{"formula": "Cd1 S2 Se2 Zn3", "sg": "Amm2", "xc": "PET-OMat-S (machine-learned potential)", "shear modulus (Hill average) [GPa]": 25.74, "Young's modulus (Hill average) [GPa]": 67.15, "Poisson's ratio (Hill average)": 0.304, "longitudinal speed of sound in a polycrystal [km/s]": 4.403, "transverse speed of sound in a polycrystal [km/s]": 2.335, "elastic Debye temperature [K]": 271.9}
{"formula": "Hf1 S4 Ti1", "sg": "P-3m1", "case": "(0001) plane strained biaxially by +3.6%, remaining dimensions unchanged", "xc": "r2SCAN0", "calculated smallest direct gap [eV]": 2.049}